methylated amorphous SiO2 (a model of SiOCH), with 2.8 Si-CH3 and 1.4 OH per nm², reaction [C4H11O3Si]* + Ru(tmm)(CO)3 → [C4H11O3Si]Ru(tmm)(CO)2* + CO (Ru(tmm)(CO)3 = tricarbonyl(trimethylenemethane)ruthenium) at a full inhibitor layer of butyltrihydroxysilane (bound by Si(nBu)(OH)3 → SiC4H11O3* + H*; 2.8 per nm²), less one molecule per cell,, 1.45 nm² cell; rev-vdW-DF2//r2SCAN+rVV10 (remark: not checked against measurements; an unconfirmed saddle; one patch of a glass that a learned potential made; the slab may have a lower form); transition-state energy relative to the separated reactants: 1.26 eV; activation barrier from the adsorbed state: 1.94 eV
clean Ru(0001), reaction HfI4 → HfI3* + I* at a full inhibitor layer of acetic acid (bound by AcOH → C2H3O2* + ½ H2; 7.6 per nm²), 1.57 nm² surface unit cell; optB88-vdW//r2SCAN+rVV10 (remark: not checked against measurements; from a constrained structure, not a true saddle; the inhibitors move aside, over an unknown barrier; the top may be a constrained point on the way into the layer); transition-state energy relative to the separated reactants: 0.62 eV; transition-state destabilization by the inhibitor (positive if raised), inhibited minus uninhibited surface at their respective best sites: 5.26 eV
clean Cu(111), reaction Ru(EtCp)2 → C14H17Ru* + H* (by C-H scission; Ru(EtCp)2 = bis(ethylcyclopentadienyl)ruthenium) at a full inhibitor layer of acetylacetone (enol) (bound by Hacac → C5H7O2* + ½ H2; 2.7 per nm²), 1.48 nm² surface unit cell; optB88-vdW//r2SCAN+rVV10 (remark: not checked against measurements; an unconfirmed saddle; the inhibitors move aside, over an unknown barrier); transition-state energy relative to the separated reactants: 1.13 eV; activation barrier from the adsorbed state: 2.02 eV; transition-state destabilization by the inhibitor (positive if raised), inhibited minus uninhibited surface at their respective best sites: 0.95 eV
amorphous Al2O3 with 7.2 OH/nm², reaction O-[C3H9Si]* + MoO2Cl2 → O-MoO2Cl* + [C3H9Si]Cl at a full inhibitor layer of hexamethyldisilazane (bound by SiMe3(NHSiMe3) + H* → SiC3H9* + SiC3H11N; 2.7 per nm²), less one molecule per cell,, 1.11 nm² surface unit cell; optB88-vdW//r2SCAN+rVV10 (remark: not checked against measurements; one patch of a glass that a learned potential made; the slab has a lower form); transition-state energy relative to the separated reactants: 0.09 eV; activation barrier from the adsorbed state: 1.29 eV; ΔE_rxn (separated reactants → adsorbed products): -0.81 eV; E(separated products) − E(separated reactants): -0.15 eV
hydroxylated m-ZrO2(-111), bridging OH coverage 4.5 nm⁻², reaction O-H* + Ru(EtCp)2 → O-Ru(EtCp)* + EtCpH (Ru(EtCp)2 = bis(ethylcyclopentadienyl)ruthenium) at a full inhibitor layer of butanethiol (bound by BuSH + OH* → C4H9S* + H2O; 3.0 per nm²), less one molecule per cell,, 1.33 nm² surface unit cell; r2SCAN+rVV10 (remark: not checked against measurements; from a constrained structure, not a true saddle); transition-state energy relative to the separated reactants: 1.54 eV; activation barrier from the adsorbed state: 2.61 eV; transition-state destabilization by the inhibitor (positive if raised), inhibited minus uninhibited surface at their respective best sites: 0.76 eV
bare Mo(110), reaction [C5H7O2]* + Mo(C6H6)2 → [C5H7O2]Mo(C6H6)* + C6H6 at a full inhibitor layer of acetylacetone (enol) (bound by Hacac → C5H7O2* + ½ H2; 3.3 per nm²), less one molecule per cell,, 1.54 nm² cell; rev-vdW-DF2//r2SCAN+rVV10 (remark: not checked against measurements; a structure isn't fully relaxed; from a constrained structure, not a true saddle; the constraint may raise the top); transition-state energy relative to the separated reactants: 2.02 eV
amorphous SiOCN with 11% H (modelled as Si40O40N18C10H14), reaction Si-C + H2O → Si-OH + H-C of one molecule with one Si-C bond, at one 1.98 Å bond picked for a low transition state, with the attacked Si bonded to 3 O and 1 C, and the leaving C to 2 H and 2 Si at angles of 101°, 102° and 140° to the bond; r2SCAN+rVV10 (remark: barely checked against measurements; the glass is a bond-switching model; probably about 0.2 eV too low, to judge by coupled cluster on molecules); reaction barrier measured from the free molecule and the empty glass: 0.63 eV; Ea (from the molecule's lowest state next to the bond): 0.53 eV
amorphous Ta2O5 with 4.7 OH/nm², reaction O-H* + MoO2Br2 → O-MoO2Br* + HBr, 1.27 nm² surface unit cell; r2SCAN+rVV10 (remark: this method missed its lab check on barriers; a lower path may exist; one patch of a glass that a learned potential made; the slab has a lower form); transition-state energy relative to the separated reactants: -1.00 eV
TiN(111) terminated by a full O overlayer where the next N plane would sit, with one H per three O, reaction O-H* + WF6 → O-WF5* + HF, 0.93 nm² surface unit cell; RPBE//r2SCAN+rVV10 (remark: r2SCAN+rVV10 missed its lab check on barriers); transition-state energy relative to the separated reactants: 1.12 eV
carbon-doped oxide (SiCOH) with one CH3 per Si (amorphous Si22C22O33H66 model), reaction Si-CH3 + H2O → Si-OH + CH4 of one molecule with one Si-CH3 bond, for one representative 1.84 Å Si–C bond, attacked Si coordinated by 3 O and 1 C, leaving C by 3 H and 1 Si, at 109°, 112° and 112° to the breaking bond; rev-vdW-DF2 on r2SCAN+rVV10 geometries (remark: barely checked against measurements; the glass is a bond-switching model; probably about 0.2 eV too low, to judge by coupled cluster on molecules); reaction barrier measured from the free molecule and the empty glass: 1.76 eV; Ea (from the molecule's lowest state next to the bond): 1.95 eV
a-Si3N4 with an areal density of 4.3 per nm² for NH2 and 4.3 per nm² for NH, reaction aniline → NHPh* + H* (by N-H scission, opening one of the surface's Si-N bonds), 1.16 nm² surface unit cell; rev-vdW-DF2//r2SCAN+rVV10 (remark: r2SCAN+rVV10 missed its lab check on barriers; its edge-sharing tetrahedra may be unusually reactive; one patch of a glass that a learned potential made; the slab has a lower form); transition-state energy relative to the separated reactants: 0.71 eV
bare TiSi2(001) in the C54 phase, reaction Hf(NMe2)4 → C8H23HfN4* + H* (by C-H scission; Hf(NMe2)4 = tetrakis(dimethylamido)hafnium) at a full inhibitor layer of acetylacetone (enol) (bound by Hacac → C5H7O2* + H*; 2.6 per nm²), 1.57 nm² surface unit cell; r2SCAN+rVV10 (remark: not checked against measurements; the slab has a lower form); transition-state energy relative to the separated reactants: 1.14 eV; activation barrier from the adsorbed state: 1.75 eV; transition-state destabilization by the inhibitor (positive if raised), inhibited minus uninhibited surface at their respective best sites: 3.59 eV
amorphous TiO2 with 4.1 OH per nm², reaction Ru(tmm)(CO)3 → Ru(tmm)(CO)2* + CO (Ru(tmm)(CO)3 = tricarbonyl(trimethylenemethane)ruthenium) at a full inhibitor layer of ethanol (bound by EtOH + OH* → C2H5O* + H2O; 4.1 per nm²), less one molecule per cell,, 1.46 nm² cell; HSE06-D3(BJ)//r2SCAN+rVV10 (remark: not checked against measurements; an unconfirmed saddle; one patch of a glass that a learned potential made); transition-state energy relative to the separated reactants: 0.96 eV; activation barrier from the adsorbed state: 1.71 eV; transition-state destabilization by the inhibitor (positive if raised), inhibited minus uninhibited surface at their respective best sites: 0.16 eV
clean GaAs(001) beta2(2x4), reaction AsH3(g) → AsH2* + H* (dissociative adsorption) at the two atoms of one dimer (bare As and bare As), top-layer dimer, 2.55 nm² cell; rev-vdW-DF2//r2SCAN+rVV10 (remark: r2SCAN+rVV10 missed its lab check on barriers; a higher saddle may lie on the way); transition-state energy relative to the separated reactants: 1.48 eV; reverse barrier height Eb,rev: 0.40 eV
organosilicate glass (SiCOH) with 25% of its bridges as Si-CH2-Si (Si32C16O48H32 model), reaction Si-O + HBr → Si-Br + H-O of one molecule with one Si-O bond, typical-bond average, N = 3; r2SCAN+rVV10 (remark: barely checked against measurements; the glass is a bond-switching model; probably about 0.2 eV too low, to judge by coupled cluster on molecules; at some sites the attacked bond doesn't fully break); reaction barrier measured from the free molecule and the empty glass: 1.50 eV; Ea (from the molecule's lowest state next to the bond): 1.44 eV
a-Si2N2O surface with 1.7 NH2 nm⁻², 3.4 OH nm⁻² and 3.4 NH nm⁻², reaction O-H* + BCl3 → O-BCl2* + HCl, 1.18 nm² surface unit cell; rev-vdW-DF2//r2SCAN+rVV10 (remark: r2SCAN+rVV10 missed its lab check on barriers; a lower path may exist; a proton moves first, over the path's highest saddle; its edge-sharing tetrahedra may be unusually reactive; one patch of a glass that a learned potential made; the slab has a lower form); transition-state energy (relative to the separated reactants, after a proton's move): -1.20 eV; transition-state energy of a proton's move on adsorption (relative to the separated reactants): -0.82 eV